We ran HSE on missing O atom near the interface of amorphous HfO₂ with amorphous InGaZnO₄ (1.1 Å into the amorphous HfO2 from interface 1, total charge +1, reaction: H in the O vacancy → the vacancy + H on a nearby anion) (remark: one path at one site in one model; an end point may not be fully relaxed; may include a change elsewhere in the stack; not checked against measurements) and found that its forward barrier is 2.67 eV.
We ran HISS on Si dangling-bond defect of the N_2O≡Si type near the interface of Si₂N₂O on Si(001) (3.4 Å into the amorphous Si2N2O from interface 2, total charge +1, reaction: Si-H + H on an anion → bare Si + H2) (remark: one path at one site in one model; the bonds that change differ from those named; the reactants have a lower arrangement; not checked against measurements) and found that its forward barrier is 0.64 eV and its reaction energy (final less initial state) is -0.29 eV.
When a •C≡Si_3 centre near the polar-face 4H-SiC/SiO₂ interface (0.8 Å into the 4H-SiC from interface 2, the C face, (000-1), of 4H-SiC against SiO2, total charge 0, reaction: C• + HF → C-F + H) is calculated with r²SCAN+rVV10 (remark: one path at one site in one model; not checked against measurements), the forward barrier is 3.12 eV, the reverse barrier is 0.60 eV and the reaction energy (final less initial state) is 2.52 eV.
We ran RPBE on V_O near the interface of amorphous HfO₂ deposited on monolayer WSe₂ (2.0 Å into the amorphous HfO2 from interface 1, total charge 0, reaction: the O vacancy + H2 → 2 H on its cations) (remark: one path at one site in one model; the start was held apart, and is no minimum; the H2 is bound to the site; a doubtful saddle; no saddle lies above both ends; not checked against measurements) and found that its forward barrier is 0.00 eV.
When a dangling-bond center on nitrogen bonded to two silicon atoms in the interfacial region of SiO₂ on Si₃N₄ (4.9 Å into the amorphous Si3N4 from interface 1, total charge 0, reaction: N-H → bare N + H on a nearby anion) is calculated with HSE (remark: one path at one site in one model; not checked against measurements), the forward barrier is 2.09 eV, the reverse barrier is 0.37 eV and the reaction energy (final less initial state) is 1.72 eV.
We ran HISS on a regular O atom near the interface of amorphous HfO2 on amorphous In3GaZn2O8 (3.9 Å into the amorphous In3GaZn2O8 from interface 2, total charge +1, reaction: O-H → H on another O, sought towards the channel's middle) (remark: one path at one site in one model; not checked against measurements) and found that its forward barrier is 0.27 eV.
We ran HISS on non-defect Al-O bond near the interface of a-In₃GaZn₂O₈ covered by a-Al₂O₃ (0.1 Å into the amorphous In3GaZn2O8 from interface 1, total charge 0, reaction: Al-O + H2 → Al-H + H-O) (remark: one path at one site in one model; not checked against measurements) and found that its forward barrier is 2.29 eV, its reverse barrier is 0.96 eV and its reaction energy (final less initial state) is 1.32 eV.
When an S vacancy near the interface of amorphous Al2O3 on monolayer MoS2 (1.5 Å into the monolayer MoS2 from interface 1, total charge 0, reaction: the S vacancy + H2 → 2 H on its cations) is calculated with HSE06+D3(BJ) (remark: one path at one site in one model; a lower spin state wasn't relaxed; not checked against measurements), the forward barrier is 0.53 eV and the reverse barrier is 1.05 eV.